## Ti3Ta3Si4 in Amm2
PET-OMat-S (machine-learned potential) results
heat of formation: -0.72 eV/atom

## Cs2NaFeClF5 in I4mm
DD-r²SCANH results
magnetization M: 0.50 μB/atom

## N2Zn3 in R-3c
PET-MAD-S 1.6 (machine-learned potential) results
V/N: 11.3 Å³ per atom

## IrMgRhZr in P-42m
DFT (LDA) results
remark: doubtful: it includes the strain energy of another functional's geometry
heat of formation: -0.75 eV/atom

## Zr2IrGa3 in R-3m
PET-OMat-S (machine-learned potential) results
elastic stiffness c44: 80.87 GPa
ν (Hill average): 0.279
v_L (polycrystal): 4.959 km s⁻¹
v_t (polycrystal): 2.745 km s⁻¹
θ_D from the mean sound velocity: 353.2 K

## AuOSY in Cmme, (001) in-plane biaxial strain of +2%
GLLB-SC results
m_e*: 0.97 m₀

## AgI4Li2Na in I-4
DFT-HSE06 results
V/N: 36.3 Å³ per atom

## CrN2NbW2 in P4mm
DFT-PBEsol results
theoretical energy gap: 0.00 eV

## AgMg3RhY3Zn in P-6
DFT-PBEsol results
theoretical energy gap: 0.00 eV

## CKO5Pu in P63/mmc
HISS results
magnetization M: 0.38 μB/atom

## C5H16N2O10P2 in P-1, at 1 GPa
rVV10 results
remark: doubtful
hole effective mass (harmonic mean over directions): 7.537 m₀

## IKO2 in C2/c
DFT-PBEsol results
crystal density: 3.890 g/cm³
mean distance to the closest neighbouring atom: 2.088 Å
lattice parameter a: 7.400 Å
b lattice parameter: 7.253 Å
c-axis lattice parameter: 7.264 Å
angle β between the conventional lattice vectors a and c: 119.9 deg